crystal, space group, system, method, remark, result
Sn2S3Se, Pm, "sheet, 1 layer", PBE+D3(BJ), doubtful, ionization potential (IP) 6.40 eV
CuSnO2, P4mm, "copper-site gold, site fraction 1/8", PBE+D3(BJ), doubtful, electronic density of states near the Fermi level (within about 0.4 eV) 0.376 states/eV per atom